When an O atom (bonded to C and Hf, and to 2 Mo of the surface) of intact adsorbed Hf(OMe)4 on p(2×1)-O/Mo(110) (0.5 ML, threefold hollow) (surface coverage 0.89 nm⁻²) is calculated with r2SCAN ΔSCF on r2SCAN+rVV10 geometries (remark: not checked against measurements), the core-level O 1s binding-energy shift (relative to O bonded to C and Hf in gaseous Hf(OMe)4, after adding the adsorbate-free surface's work function) is -0.33 eV, the initial-state part of the O 1s shift (relative to O bonded to C and Hf in gaseous Hf(OMe)4, after adding the adsorbate-free surface's work function) is 2.30 eV and the final-state (screening) part of the O 1s shift (relative to O bonded to C and Hf in gaseous Hf(OMe)4, after adding the adsorbate-free surface's work function) is -2.63 eV.
When F atom elimination from C4F10 upon gas-phase electron capture to leave the CF3CFCF2CF3⁻ anion (parent molecule: decafluorobutane) is calculated with B2GP-PLYP-D3(BJ)//ωB97X-D3(BJ) (remark: not checked against measurements), the Eth (thermochemical, 0 K) is 2.20 eV.
We ran CCSD(T)//ωB97X-D3(BJ) on electron-attachment-induced HCO loss from gas-phase CF3CHO giving CF3⁻ (parent molecule: trifluoroacetaldehyde) (remark: not checked against measurements) and found that its Eth (thermochemical, 0 K) is 1.77 eV.
We ran HSE06 ΔSCF on r2SCAN+rVV10 geometries on a Hf atom (in Cl3Hf; bonded to 3 Cl, and to 2 F and O of the surface) of reacted HfCl4 (split into Cl3Hf (on F, O and Zn) and Cl (on Zn)) on fluorinated wurtzite ZnO(10-10), with 11.9 F per nm² (surface coverage 0.75 nm⁻²) (remark: not checked against measurements; the surface is metastable, as it has a lower form; other products may be lower; less sure, as electrons probably drifted into a level that the hole pulls down; less sure for a transition metal in a compound) and found that its ΔEB(Hf 4f7/2) relative to Hf bound to 4 Cl in HfCl4(g) is 0.05 eV.
We ran RPBE ΔSCF on r2SCAN+rVV10 geometries on an Al atom (bonded to 2 C, and to O and Ru of the surface) of intact adsorbed AlMe3 on (0001) face of ruthenium with 25% of its hcp hollows filled by oxygen in a 2×2 superstructure (surface coverage 0.99 nm⁻²) (remark: its lab check passed, but had no case like this; partly dissociated, with a bond stretched by over 18%; its calibration, in a metal, may not carry over; at best metastable, as a reacted form is lower) and found that its BE(Al 2p3/2) relative to the Fermi edge with single-line experimental calibration is 73.41 eV.
We ran r2SCAN+rVV10//rev-vdW-DF2 on Ru(chd)(CO)3 adsorbed on Ru/Si-terminated CsCl-type RuSi(110) (chd: 1,3-cyclohexadiene) (remark: the same calculation in rev-vdW-DF2 missed its lab check on binding energies) and found that its ΔG of adsorption at 200 °C and a pressure of 10 Pa, harmonic adsorbate model is 0.58 eV, its ΔG of adsorption at 300 °C and a pressure of 10 Pa, harmonic adsorbate model is 0.85 eV and its ΔG of adsorption at 400 °C and a pressure of 10 Pa, harmonic adsorbate model is 1.13 eV.
We ran ωB97M-V without VV10//ωB97X-D3(BJ) on gaseous ZrCl3(OSiH3) (name: trichloro(siloxo)zirconium) and found that its molecular dipole moment is 2.12 D.
When Al(C2H5)Cp adsorbed on Al/Rh-terminated RhAl(110) is calculated with rev-vdW-DF2, the q_ads (Bader) is 0.23 e, the work function change upon adsorption at one adsorbate per 1.01 nm² is -0.82 eV and the top harmonic vibrational frequency of the adsorbed species is 3091 cm^-1.